Calculated properties

When Ta$_{i}$ in monoclinic HfO$_2$ (charge +2, spin 1/2, about C1 symmetry, nucleus: O with 4 Hf at 2.15 to 2.46 Å, 1 Ta at 2.39 Å and 1 O at 2.41 Å, 2.39 Å from the atom with the most spin) is calculated with HSE, the isotropic ¹⁷O hyperfine coupling a is -11.3 MHz, the axial ¹⁷O hyperfine coupling b (A∥ = a + 2b) is -0.84 MHz, the quadrupole coupling eQVzz/h of ¹⁷O is -2.91 MHz, the field-gradient asymmetry η is 0.35, the net spin on the atom (in its Voronoi cell) is 0.011 electrons and the net s spin on the atom (in its PAW sphere) is 0.001 electrons.
We ran DD-PBE0 on HSE06 geometries on Fe on Si's site in α-quartz SiO2 in P3221 (charge -1, spin 5/2, about C2 symmetry, nucleus: O with 1 Si at 1.58 Å and 1 Fe at 1.84 Å, 1.84 Å from the atom with the most spin, mean of 2 alike) and found that its isotropic ¹⁷O hyperfine coupling a is -15.7 MHz, its axial ¹⁷O hyperfine coupling b (A∥ = a + 2b) is -1.86 MHz, its quadrupole coupling eQVzz/h of ¹⁷O is -3.45 MHz and its net spin on the atom (in its Voronoi cell) is 0.140 electrons.
When V$_{Al}$ in theta-Al$_2$O$_3$ (charge +2, spin 3/2, on the Al site with 4 O at a mean 1.77 Å, about C1 symmetry, nucleus: O with 2 Al at 1.90 Å, with the most spin) is calculated with DD-PBE0 on HSE06 geometries (remark: a lower, rearranged state exists; the state is in doubt; the ground state is unsure), the isotropic ¹⁷O hyperfine coupling a is -17.0 MHz, the axial ¹⁷O hyperfine coupling b (A∥ = a + 2b) is -45.1 MHz, the quadrupole coupling eQVzz/h of ¹⁷O is -16.0 MHz and the net spin on the atom (in its Voronoi cell) is 0.930 electrons.
When the (Al$_{Ti}$–V$_{O}$) defect complex in rutile TiO$_2$ (charge +2, spin 1/2, about C1 symmetry, nucleus: O with 1 Al at 1.92 Å and 2 Ti at 2.18 to 2.20 Å, with the most spin) is calculated with PBEsol on HSE06 geometries, the isotropic ¹⁷O hyperfine coupling a is -24.8 MHz, the axial ¹⁷O hyperfine coupling b (A∥ = a + 2b) is -87.4 MHz, the quadrupole coupling eQVzz/h of ¹⁷O is -7.76 MHz and the net spin on the atom (in its Voronoi cell) is 0.599 electrons.